DFT results

formula  symmetry  system  functional  remark  result  expt.
AgCuS  Cmcm  (100) surface, 7.8 Å film  PBEsol  -  valence band maximum below the vacuum level 5.55 eV  -
rhombohedral Cd5SSe4(11-20) surface  R3m  slab thickness = 4.3 Å  PBE  -  CBM depth below vacuum 3.89 eV  -
C40 chromium disilicide  -  Re substituting for Cr (ReCr), sublattice concentration 1/9  r2SCANh  doubtful: the k-mesh, or the interpolation on it, may be too coarse  calculated largest eigenvalue gap in the neighborhood of the Fermi level 0.497 eV; calculated ε(lowest unoccupied) − ε(highest occupied) 0.000 eV; net μ_spin per cell 0.250 μB; largest atomic spin magnetic moment 0.444 μB  undoped CrSi2 (P6222): band gap 0.3 eV (approximate value)
α-calcium pentafluoroaluminate  -  neutral O interstitial (O_i), 28 atoms per supercell  PBE  -  largest host-atom relaxation distance 1.325 Å  -
RbAuSe  Cmcm  neutral Au-on-Se antisite, under +1.6% of biaxial strain in the (100) plane, 24-atom cell  PBEsol  -  calculated largest eigenvalue gap in the neighborhood of the Fermi level 0.588 eV; calculated ε(lowest unoccupied) − ε(highest occupied) 0.090 eV  -
monoclinic TiW(001) surface  P2_1/m  slab thickness = 10.3 Å  PBEsol  -  vacuum work function 3.49 eV  -
orthorhombic NaLiAl2Se4  C222_1  neutral missing Al atom (VAl) (site 1 of 2), supercell size: 32 atoms, reference: pure elements  SevenNet-l3i5 (machine-learned potential)  -  energy of formation 3.66 eV  -
L10 NiFe(101) surface  P4/mmm  slab thickness = 16.5 Å  r²SCAN  -  vacuum work function 4.91 eV  -